Calculations on monoclinic copper thallium indium telluride (Cu₂TlInTe₄) in No. 5 with DFT-r2SCAN (remark: doubtful: it includes the strain energy of another functional's geometry) yield a ΔH_mix relative to CuInTe₂ (I-42d) and CuTlTe₂ (I-42d) of 0.818 meV atom⁻¹.
Calculations on hexagonal Sc₃Pd₂PtSn₃ intermetallic in No. 174 with PET-OMAD-S (machine-learned potential) yield a polycrystalline shear modulus in the Voigt-Reuss-Hill approximation of 49.52 GPa, a VRH Young's modulus of 129.9 GPa, a largest normal-mode wavenumber at the simulation cell's Brillouin-zone center of 236.6 cm-1, a VRH Poisson's ratio of 0.311, a polycrystalline longitudinal elastic wave velocity v_l of 4.543 km s⁻¹ and a polycrystalline transverse sound velocity of 2.378 km s⁻¹.
With DFT (LDA), we obtain for KNaTaNbO6 in Pmmm (remark: doubtful: it includes the strain energy of another functional's geometry) a ΔH_mix relative to KNaNb₂O₆ (P4/mmm) and KNaTa₂O₆ (P4/mmm) of 0.264 meV atom⁻¹.
With DFT-PBEsol, we obtain for the (11-20) surface of hexagonal Li₂Ba₂SbBi in No. 187 (d_slab = 7.4 Å) a surface energy per unit area of 0.72 J m-2.
With PET-OMat-S (machine-learned potential), we obtain for the (100) surface of W3Mo in I4/mmm (11.1 Å film) a surface energy per unit area of 3.10 J m-2.
Calculations on Ni at the Si position in tetragonal vanadium manganese silicide (V₅MnSi₂) in No. 115 (site fraction 1/8) with DFT-r2SCAN yield an energy of substitution of 2.14 eV.
Calculations on a neutral Si-on-Ti antisite (site 1 of 2) in HfTi2SiO8 in Imm2 (48-atom cell, from the pure elements) with DFT-HSE06 (remark: doubtful: it includes the strain energy of another functional's geometry) yield a formation enthalpy of 2.18 eV.
With DFT-r2SCAN, we obtain for cubic TiIr₂ intermetallic in No. 227 a mean atomic volume of 15.8 Å³ per atom.